formula & symmetry & system & method & remark & result \\
\hline
In$_2$Ga$_2$AsSb$_3$ & Pm, monoclinic & Zn incorporated on the In sublattice (site 2 of 2), 1 in 8 & SG4 & - & computed gap between filled and empty levels 0.000 eV \\
Ca$_6$AuSb$_2$ & - & film, in (10$\bar{1}$0) orientation,, about 14 Å thick (on the ordered crystal's own axes), with Sr for the outermost Ca & HSE & - & computed band gap 0.0 eV \\
Heusler TaNi$_2$Ga & - & (110) facet, 4.2 Å film & r2SCAN+rVV10 & - & surface energy 2.3 J/m2 \\
BaSrW$_2$O$_8$ & I$\bar{4}$m2, tetragonal & - & HSE & - & volume 18 Å³/atom \\
YNbSi & I4/mmm, tetragonal & (100) facet, 3.9 Å film & HSE & - & work function 3.3 eV \\
Ti$_2$TaZn$_6$ & P6/mmm, hexagonal & - & HSE & - & density of states within about 0.4 eV of the Fermi level 0.473 states/eV per atom \\
Mg10Zn3Ga3 & P-62m & neutral Zn vacancy, 32-atom cell & TASK & - & density of states within about 0.4 eV of the Fermi level 0.313 states/eV per atom \\
NbNiSi & P4/nmm, tetragonal & (100) facet, 5.3 Å film & LDA & - & density of states within about 0.2 eV of the Fermi level 1.047 states/eV per atom \\
HgZn$_4$S$_4$Se & Cm, monoclinic & neutral S monovacancy (site 2 of 4), 30-atom cell & r2SCAN+D4 & - & computed widest gap near the Fermi level 1.234 eV; computed gap between filled and empty levels 1.234 eV \\
Hf$_4$Zr$_3$CN$_6$ & Cm, monoclinic & O incorporated on the N sublattice (site 6 of 6), 1 in 18 & GGA-PBEsol & - & density of states within about 0.4 eV of the Fermi level 0.302 states/eV per atom \\
Au3Sb2 & R-3m & - & GGA-PBEsol & - & volume 22 Å³/atom \\
UAsS & P4/nmm & (001) surface, 7.9 Å film & r²SCAN & - & surface energy 0.6 J/m2 \\
MgYRh & P$\bar{6}$2m, hexagonal & (10$\bar{1}$0) facet, 6.3 Å film & GGA-PBEsol & - & surface energy 1.3 J/m2 \\
3R β-CuCNS & - & W incorporated on the Cu sublattice, 1 in 8 & HSE & doubtful: it includes the strain energy of another functional's geometry & substitution energy 4.9 eV \\
KAg$_2$SbSe$_4$ & I$\bar{4}$2m, tetragonal & (100) facet, 17.5 Å film & GGA-PBEsol & doubtful: the cells may differ in a second way, such as a distortion that only some of them made, so their differences needn't come from the stated change & surface energy 0.2 J/m2 \\
Co$_3$CuAu$_4$In$_4$ & P2/m, monoclinic & - & GGA-PBEsol & - & energy of formation 0.0 eV/atom \\
CoAl$_6$Ge$_2$ & P31m, trigonal & neutral Al antisite on the Ge site, 27-atom cell & r²SCAN & - & density of states within about 0.4 eV of the Fermi level 0.236 states/eV per atom \\
FrAsH & C2/m & (010) surface, 8.6 Å film & HSE & doubtful: it includes the strain energy of another functional's geometry & surface energy 0.3 J/m2 \\
Mg$_3$Cd$_2$Zn$_3$O$_8$ & Cm, monoclinic & Cl incorporated on the O sublattice (site 4 of 8), 1 in 16 & r²SCAN & - & lattice constant a 22.77 Å; lattice constant b 3.357 Å; lattice constant c 5.813 Å; mean distance from the doped site to its 4 nearest neighbours 2.359 Å; change in volume per atom 4.438 % \\
In7AlSb8 & P1 & neutral Sb vacancy (site 4 of 8), 32-atom cell, from the pure elements & GGA-PBEsol & doubtful & defect formation energy 2.5 eV \\
V2RhPt3 & Pmm2 & (110) surface, 6.6 Å film & HISS & - & density of states within about 0.2 eV of the Fermi level 0.546 states/eV per atom \\
SrWO$_4$ & - & film, in (010) orientation,, about 12 Å thick (on the ordered crystal's own axes) & TASK & - & electron affinity 2.3 eV \\
MgYAuAg & - & film, in (110) orientation,, about 7 Å thick, with Cu for the outermost Ag & r²SCAN & - & work function 3.3 eV \\
LaB$_2$C & R$\bar{3}$m, rhombohedral & neutral La monovacancy (3-fold site), 48-atom cell, from the pure elements & r2SCAN+SOC & doubtful: it includes the strain energy of another functional's geometry & defect formation energy 5.1 eV \\